With transition-state theory on r²SCAN+rVV10, we obtain for bis(ethylbenzene)molybdenum adsorbed on a full inhibitor layer of acetic acid (bound by AcOH + OH* → C2H3O2* + H2O; 5.4 per nm²), less one molecule per cell, on a-Al2O3 with a surface OH coverage of 7.2 per nm² (1.11 nm² cell) (remark: not checked against measurements; one patch of a glass that a learned potential made; the reference layer relaxed to a lower form; the slab has a lower form; with estimated vibrations) a log10 of the rate constant of molecular desorption in s⁻¹ (150 °C) of 12.0. With transition-state theory on optB88-vdW//r²SCAN+rVV10, we obtain for tricarbonyl(2,3-dimethylbutadiene)ruthenium adsorbed on a full inhibitor layer of butylphosphonic acid (bound by BuPO3H2 + OH* → PC4H10O3* + H2O; 3.4 per nm²) on amorphous SiO2 with 4.1 OH per nm² (1.45 nm² cell) (remark: not checked against measurements; one patch of a glass that a learned potential made; the slab has a lower form; with estimated vibrations) a log10 of the rate constant of molecular desorption in s⁻¹ (150 °C) of 9.2, a log10 of the rate constant of molecular desorption in s⁻¹ (250 °C) of 11.0 and a log10 of the rate constant of molecular desorption in s⁻¹ (350 °C) of 12.1. With transition-state theory on HSE06-D3(BJ)//r²SCAN+rVV10, we obtain for H2 adsorbed on β-Si3N4(0001) with 6.0 OH and 6.0 NH per nm², carrying the product of O-H* + MoF6 → O-MoF5* + HF (1.50 nm² cell) (remark: not checked against measurements; the slab has a lower form) a log10 of the rate constant of molecular desorption in s⁻¹ (250 °C) of 12.9, a log10 of the rate constant of molecular desorption in s⁻¹ (350 °C) of 12.9 and a log10 of the rate constant of molecular desorption in s⁻¹ (450 °C) of 12.8. With transition-state theory on optB88-vdW//r²SCAN+rVV10, we obtain for tetrakis(dimethylamido)hafnium adsorbed on a full inhibitor layer of ethanethiol (bound by EtSH → C2H5S* + ½ H2; 6.3 per nm²) on pristine Ru(0001) (1.57 nm² cell) (remark: not checked against measurements; with estimated vibrations) a log10 of the rate constant of molecular desorption in s⁻¹ (150 °C) of 11.1 and a log10 of the rate constant of molecular desorption in s⁻¹ (250 °C) of 12.7.